crystal & case & theory & remark & result \\
\hline
clean Mo(110) surface & MoO2Cl2 adsorbed on a full inhibitor layer of methanesulfonic acid (bound by MeSO3H → CH3SO3* + ½ H2; 5.9 per nm²), 10 Pa gas pressure, 1.54 nm² cell & transition-state theory on optB88-vdW//r²SCAN+rVV10 & not checked against measurements; with estimated vibrations & log10 of the equilibrium fractional coverage by the intact molecule, ignoring reactions (400 °C) -7.7 \\
TiN(111) capped by 1 ML O in the next-layer N positions, with one in three O bearing H & dicarbonyl(cyclopentadienyl)(ethyl)ruthenium adsorbed, 10 Pa gas pressure, 0.93 nm² cell & transition-state theory on optB88-vdW//r²SCAN+rVV10 & not checked against measurements & log10 of the equilibrium fractional coverage by the intact molecule, ignoring reactions (250 °C) -5.4 \\
amorphous SiO2 with 4.1×10¹⁴ OH/cm² & tetrakis(tert-butoxo)hafnium adsorbed on a full inhibitor layer of (dimethylamino)trimethylsilane (bound by SiMe3(NMe2) + H* → SiC3H9* + C2H7N; 2.8 per nm²), 10 Pa gas pressure, 1.45 nm² cell & transition-state theory on optB88-vdW//r²SCAN+rVV10 & not checked against measurements; one patch of a glass that a learned potential made; the slab has a lower form; with estimated vibrations & log10 of the equilibrium fractional coverage by the intact molecule, ignoring reactions (250 °C) -6.3 \\
amorphous Al2O3 with 7.2×10¹⁴ OH/cm² & MoOF4 adsorbed on a full inhibitor layer of bis(dimethylamino)dimethylsilane (bound by SiMe2(NMe2)2 + H* → SiC4H12N* + C2H7N; 1.8 per nm²), 10 Pa gas pressure, 1.11 nm² cell & transition-state theory on HSE06-D3(BJ)//r²SCAN+rVV10 & not checked against measurements; one patch of a glass that a learned potential made; the slab has a lower form; with estimated vibrations & log10 of the equilibrium fractional coverage by the intact molecule, ignoring reactions (400 °C) -3.5 \\